{"compound": "amorphous SiO2 with 4.1 OH per nm²", "system": "band of the symmetric Si-O stretch of O bonded to C and Si (mixed with the symmetric Si-O stretch of O bonded to two Si; one mode per cell) at the reacting site after the step O-H* + SiPh(OMe)3 → O-SiPh(OMe)2* + MeOH, 1.5 nm² cell", "method": "rev-vdW-DF2", "remark": "such values missed their lab check in r2SCAN+rVV10; one small patch, and a learned potential made the glass; the product may have lower forms", "harmonic vibrational frequency [cm⁻¹]": 755}